## orthorhombic HfZr₂TiO₈ (space group Amm2)
DFT (PBE) results
volume: 11.2 Å³/atom